{"compound": "free-standing Hf0.5Zr0.5O2 slab (parent phase: monoclinic P21/c, orientation: (111), cation layers: 5)", "system": "Hf and Zr ordered in alternating planes, 4 × (O → NH) per face per 49 Å² surface cell", "method": "one-shot HSE06 on r2SCAN+rVV10 orbitals and geometries", "remark": "not checked against measurements; sensitive to the arrangement of H; the k-mesh can miss a band edge", "surface ionization potential on the side where the vacuum level lies higher [eV]": 5.69, "ionization energy of the surface with the lower vacuum level [eV]": 5.66, "depth of the conduction band minimum below the higher of the two surface vacuum levels [eV]": 0.92, "electron affinity χ at the face with the lower vacuum level [eV]": 0.89, "calculated VBM–CBM gap (counting any surface states) [eV]": 4.8}
{"compound": "6-cation-layer brookite TiO2(100) slab in vacuum", "system": "indexed to lattice parameters 9.2, 5.4 and 5.1 Å, peroxo groups on both faces, from 1 added O per 28 Å² cell on each", "method": "r2SCAN+rVV10", "remark": "not checked against measurements; the k-mesh can miss a band edge", "ionisation potential averaged over the two faces [eV]": 8.12, "electron affinity E_vac − EC (avg. of both sides) [eV]": 5.42, "calculated VBM–CBM gap (counting any surface states) [eV]": 2.7}
{"compound": "free-standing (0001) film of 6 cation layers cut from layered hexagonal (P63/mmc) ZnO", "system": "indices defined for lattice constants 3.4, 3.4, 4.4 Å, nothing adsorbed", "method": "HSE06 on r2SCAN+rVV10 geometries", "remark": "this method missed its lab check; the k-mesh can miss a band edge", "ionisation potential from the bulk valence band maximum averaged over the two faces [eV]": 6.36}
{"compound": "freestanding (110)-oriented film of rocksalt AlN (Fm-3m, 7 cation layers thick)", "system": "no adsorbates", "method": "one-shot HSE06 on r2SCAN+rVV10 orbitals and geometries", "remark": "this method missed its lab check; the k-mesh can miss a band edge", "ionisation potential from the bulk valence band maximum averaged over the two faces [eV]": 6.19}
{"compound": "a free-standing (101) film of 6 cation layers cut from tetragonal (P42/nmc) ZrO2", "system": "indexed on a 3.6 × 3.6 × 5.2 Å cell, bare, doped with 1 Ti for Zr per 45 Å² cell, dopants in the second cation layer", "method": "one-shot HSE06 on r2SCAN+rVV10 orbitals and geometries", "remark": "not checked against measurements; the k-mesh can miss a band edge", "ionisation energy at the face closer to the dopants [eV]": 7.86, "ionisation potential of the surface furthest from the dopants [eV]": 7.85, "depth of the conduction band minimum below the vacuum level of the face near the dopants [eV]": 2.66, "electron affinity (EA) at the face farther from the dopants [eV]": 2.65, "calculated VBM–CBM gap (counting any surface states) [eV]": 5.2}
{"compound": "a free-standing (111) film of 8 cation layers cut from cubic P-43m ZrO2", "system": "bare, held to its symmetry", "method": "one-shot HSE06 on r2SCAN+rVV10 orbitals and geometries", "remark": "this method missed its lab check; keeps its phase only while its symmetry is held; the k-mesh can miss a band edge", "depth of the bulk valence band maximum below the higher of the two surface vacuum levels [eV]": 8.37, "IE from the bulk valence band edge (lower-E_vac face) [eV]": 8.29}
{"compound": "Pca2_1 HfO2 (110) slab in vacuum (8 cation layers)", "system": "unpassivated film, in-plane lattice biaxially strained by +1.5%, c is the polar axis", "method": "one-shot HSE06 on r2SCAN+rVV10 orbitals and geometries", "remark": "not checked against measurements; the k-mesh can miss a band edge", "ionisation potential averaged over the two faces [eV]": 6.75, "electron affinity E_vac − EC (avg. of both sides) [eV]": 1.42, "calculated VBM–CBM gap (counting any surface states) [eV]": 5.3}
{"compound": "free-standing θ-Al2O3(100) slab (C2/m) with 4 cation layers", "system": "indices defined for lattice constants 11.8, 2.9, 5.6 Å, nothing adsorbed", "method": "HSE06 on r2SCAN+rVV10 geometries", "remark": "this method missed its lab check; the k-mesh can miss a band edge", "ionisation potential from the bulk valence band maximum averaged over the two faces [eV]": 7.83}
{"compound": "a free-standing (100) film of 6 cation layers cut from polar orthorhombic (Pca21) HfO2", "system": "polar axis c, 1×2 cell, bare, doped with 2 Y for Hf and 1 O vacancy per 51 Å² cell, dopants in the outermost cation layer", "method": "r2SCAN+rVV10", "remark": "not checked against measurements; the doped film is only metastable; the k-mesh can miss a band edge", "ionisation energy at the face closer to the dopants [eV]": 6.48, "ionisation potential of the surface furthest from the dopants [eV]": 7.67, "depth of the conduction band minimum below the vacuum level of the face near the dopants [eV]": 2.24, "electron affinity (EA) at the face farther from the dopants [eV]": 3.43, "calculated VBM–CBM gap (counting any surface states) [eV]": 4.2}
{"compound": "free-standing β-Ga2O3 (100) slab (C2/m phase) with 8 cation layers", "system": "indices defined for lattice constants 12.2, 3.0, 5.8 Å, nothing adsorbed", "method": "r2SCAN+rVV10", "remark": "not checked against measurements; the k-mesh can miss a band edge", "ionisation potential averaged over the two faces [eV]": 7.34, "electron affinity E_vac − EC (avg. of both sides) [eV]": 4.43, "calculated VBM–CBM gap (counting any surface states) [eV]": 2.9}